[DFT (PBEsol)] 4H-SiC (P63mc): energy relative to the R3m phase = -0.99 meV atom⁻¹